Computed values

Compound & Symmetry & System & Functional & Remark & Result \\
\hline
AuGaSc & No. 187 & - & r²SCAN & - & unit-cell parameter a 4.391 Å; lattice parameter c 6.585 Å \\
CaNiAgGe & P4/nmm & Ga substituting for Ge, 1 in 8 & GGA-PBEsol & - & energy of substitution 0.4 eV \\
Co2Ge(100) surface & No. 62 & 7.4 Å thick & HSE06 & - & magnetic moment 1.0 μB/atom \\
Sr2TeI2 & C2/m & - & r2SCAN+D3(BJ) & - & atomic volume 42 Å^3/atom \\
TiMo2Al8 & Cm & Ta substituting for Ti, 1 in 5 & TM & doubtful: it includes the strain energy of another functional's geometry & energy of substitution 0.3 eV \\
Ti2TaNbN4 & I4/mmm & - & HSEsol & - & calculated bandgap energy 0.0 eV \\
La2FeSnO6 & R-3 & (11-20) surface, 11.6 Å film & r²SCAN & not the ground state & E_surf 0.7 J/m^2 \\
P2S5 & No. 15 & As_S (site 2 of 3), 1/40 substitution & DD-r2SCANH & - & calculated width of the largest electronic gap close to EF 1.922 eV; calculated energy separation between the highest filled and lowest empty states 1.922 eV; total magnetization of the cell 1 Bohr magnetons; largest on-site spin moment 0.340 Bohr magnetons \\
AlCrCu & No. 129 & Ga_Al, 1/8 substitution & r²SCAN & - & unit-cell parameter a 2.945 Å; lattice parameter c 8.502 Å; average distance from the impurity site to the 14 nearest atoms 2.697 Å; relative change in volume per atom 0.008 % \\
P2S7 & P-1 & neutral S vacancy (site 1 of 7), 36-atom cell, P-rich & r2SCAN+D4 & doubtful: it includes the strain energy of another functional's geometry & formation enthalpy 1.3 eV \\
FeCo5 & P4/mmm & - & HSE06 & doubtful: it includes the strain energy of another functional's geometry & E_f -0.1 eV atom⁻¹ \\
AuInPd(11-20) surface & No. 166 & 4.4 Å thick & HSEsol+SOC & - & near-Fermi-level density of states (DOS, window half-width ≈ 0.2 eV) 0.455 states/eV per atom \\
MoP3TaW & No. 187 & Ag_Mo, 1/6 substitution & r²SCAN & - & near-Fermi-level density of states (DOS, window half-width ≈ 0.4 eV) 0.392 states/eV per atom \\
Cd3SeTe4Zn2 & No. 8 & - & HSE06 & - & avg. distance from Se to its 4 NNs 2.581 Å; avg. distance from Te to its 4 NNs 2.774 Å \\
Al7Cu & No. 123 & neutral Cu_Al (site 3 of 4), 32 atoms per supercell & r²SCAN & - & near-Fermi-level density of states (DOS, window half-width ≈ 0.4 eV) 0.356 states/eV per atom \\
Pb3S3Se2Sn2(110) surface & No. 107 & 11.8 Å thick & r2SCAN+rVV10 & - & E_surf 0.2 J/m^2 \\